cubic diamond (carbon), point defect Ni_{C}, spin-polarized, total moment 3 μB at charge state -1 and 2 μB at charge state -2 by r²SCAN (remark: such values missed their lab check) -> emission width at 0 K (hole capture at charge -2) 0.23 eV
amorphous oxide with a metal composition of In:Ga:Zn = 2:2:1, O atom (bonded to 1 In and 2 Ga at 1.82 to 2.14 Å), defect-free, melt-quenched sample 5 by r²SCAN (remark: such values missed their lab check; a learned potential made the glass; the sign means little, as η is near 1) -> quadrupole coupling C_Q of ¹⁷O -4.70 MHz, field-gradient asymmetry η 0.97
isolated system of one neutral carbon atom and one neutral osmium atom, lowest state found, referenced to the free atoms by scalar-relativistic MP2 (remark: not checked against measurements) -> interaction energy (0.5 Å apart) 689.8 eV, interaction energy (0.6 Å apart) 381.4 eV
single NbOBr₂ sheet adopting the NbOI₂ crystal structure, at -2% strain along the metal-oxygen chain axis with the other axis held, relaxed from a polar start by DFT-LDA (remark: the same calculation in r2SCAN+rVV10 missed its lab check; it has no polar well) -> polar displacement of the metals along the metal-oxygen chain axis 0.000 Å
Mo [Im-3m], (855) surface, unreconstructed, vicinal to (211) by r2SCAN+rVV10 on rescaled PBEsol geometries (remark: not checked against measurements) -> work function 4.11 eV [experimental value: Mo (bcc, Im-3m): work function 4.3 eV (approximate)]
RuOF₄* + Si* -> RuOF₃* + SiF* on Ru (0001) by rev-vdW-DF2 (remark: this method missed its lab check) -> activation barrier from the separately adsorbed reactants 0.42 eV
metal-ferroelectric-metal stack of (111)-oriented Pca2_1 ZrO₂ and Cu(111) electrodes at zero bias, 6 cation monolayers, single-domain state, abrupt contacts to face-centred cubic Cu strained onto the film, P defined relative to centrosymmetric cubic fluorite by LDA on r2SCAN+rVV10 geometries (remark: the same calculation in r2SCAN+rVV10 missed its lab check; the electrode is strained by up to 5.3%; includes any change in the interface's bonding) -> change in the electron barrier on polarization switching (pointing away from the electrode minus toward it) 0.15 eV
lone Ag atom on a free-standing 1H-MoS₂ sheet, one layer thick, with Re substituting for one Mo by HSE06+rVV10 on r2SCAN+rVV10 geometries (remark: the same calculation in r2SCAN+rVV10 missed its lab check) -> binding energy (at its deepest site, against the free atom, positive if bound) 0.83 eV, energy relative to the free atom (at the transition state for passing through) 4.14 eV, energy relative to an adatom on the pristine sheet (at its deepest site) -0.11 eV, energy relative to an adatom on the pristine sheet (at the transition state for passing through) 4.86 eV
bare TiN(100), RuO4 adsorbed on a full inhibitor layer of ethanethiol (bound by EtSH → C2H5S* + ½ H2; 5.0 per nm²), less one molecule per cell,, 1.78 nm² cell, gas at 10 Pa by transition-state theory on r2SCAN+rVV10 (remark: not checked against measurements; with estimated vibrations) -> log10 of the equilibrium fractional coverage by the intact molecule, ignoring reactions (250 °C) 0.0
alpha-quartz silicon dioxide [P3₂21, No. 154], (Hᵢ–V_{O}) defect complex, charge 0, spin 1/2, about C1 symmetry, nucleus: O with 2 Si at 1.61 to 1.62 Å, 1.62 Å from the atom with the most spin by r2SCAN on HSE06 geometries (remark: this charge is never the stable one) -> quadrupole coupling eQVzz/h of ¹⁷O -4.74 MHz, net spin on the atom (in its Voronoi cell) 0.080 electrons
unimolecular decomposition of RuF(CO)(g) to Ru(CO)(g) and F(g) by r2SCAN-D4//ωB97X-D3(BJ) (remark: not checked against measurements) -> bond dissociation energy at 0 K 4.42 eV
Pca2₁ HfO₂ with Al on 6.25% and Nb on 6.25% of the cation sites, fully relaxed, single Hf₂₈Al₂Nb₂O₆₄ SQS by r²SCAN (remark: not checked against measurements) -> mean optical permittivity 4.74
gaseous AlCl(NH2)2, name: diamidochloroaluminium by r2SCAN-D4//ωB97X-D3(BJ) (remark: not checked against measurements; the ion is at best metastable) -> adiabatic electron affinity 0.12 eV, anion vertical detachment energy 1.34 eV
gaseous ZrOI, name: iodooxozirconium by binary-encounter-Bethe (BEB) theory on Hartree-Fock orbitals with an ωB97M-V threshold (remark: not checked against measurements; Hartree-Fock's electronic state may differ from DFT's) -> total electron-impact ionization cross section at 50 eV 11.6 Å², total electron-impact ionization cross section at 70 eV 11.7 Å², total electron-impact ionization cross section at 100 eV 11.0 Å², total electron-impact ionization cross section at 200 eV 8.36 Å², total electron-impact ionization cross section at 500 eV 4.79 Å², total electron-impact ionization cross section at 1000 eV 2.88 Å²
an isolated pair of neutral K and Cd atoms, lowest electronic state found, classical scattering by the repulsive part of the potential, by centre-of-mass energy by scalar-relativistic PBE0 (remark: not checked against measurements) -> momentum-transfer cross section (at 100 eV) 4.32 Å², momentum-transfer cross section (at 300 eV) 2.55 Å², momentum-transfer cross section (at 1000 eV) 1.36 Å², momentum-transfer cross section (at 3000 eV) 0.675 Å²
Ru(Me-amd)(CO) adsorbed on Ru/Si-terminated CsCl-type RuSi(110), Me-amd: N,N'-dimethylacetamidinate by rev-vdW-DF2 -> shortest bond from adsorbate Ru to surface Si 2.29 Å, shortest bond from adsorbate Ru to surface Ru 2.77 Å, shortest bond from adsorbate N to surface Ru 2.14 Å, longest C-N bond length within the adsorbate 1.48 Å, C-C bond length within the adsorbate 1.51 Å, Ru-N bond length within the adsorbate 2.14 Å